DFT results

formula & symmetry & system & theory & result \\
\hline
Nb$_2$Sn$_2$S$_7$Se & #156 & neutral missing Nb atom (VNb) (next to 3 S and 3 Se), calculated in a cell of 36 atoms & r2SCAN meta-GGA & density of states within about 0.4 eV of the Fermi level 0.257 states/eV per atom \\
Zn$_2$CdTe$_3$(100) surface & #36 & 6.6 Å slab & r2SCAN+rVV10 & surface energy 0.38 J/m2 \\
dipalladium silicide (Pd$_2$Si) & #157 & Ga-for-Pd substitution (GaPd) (11-fold site), 1-in-18 replacement & DFT (PBEsol) & density of states within about 0.4 eV of the Fermi level 0.195 states/eV per atom \\
HfNi8 & I4/mmm & - & rev-vdW-DF2 & net moment 0.18 μB/atom \\
In$_4$AlAs$_3$Sb$_2$(010) surface & #8 & 4.4 Å slab & r2SCAN meta-GGA & mean distance to the nearest neighbour 2.570 Å; distance between the film's outermost nuclei 3.257 Å; shortest distance between two atoms 2.393 Å \\
Nb$_3$Ir$_4$Zn & #123 & Ru-for-Ir substitution (RuIr) (next to 4 Ir and 8 Nb), 1-in-16 replacement & r2SCAN+rVV10 & density of states within about 0.4 eV of the Fermi level 0.755 states/eV per atom \\
Ni8AgCu3Sn4 & P4/mmm & - & HISS & density of states within about 0.4 eV of the Fermi level 0.325 states/eV per atom \\
NiRe2O8 & P-3m1 & neutral Re vacancy, 33-atom cell & r2SCAN+rVV10 & mean outward shift of the defect site's first shell of neighbours -0.812 Å; largest shift of a host atom 2.283 Å \\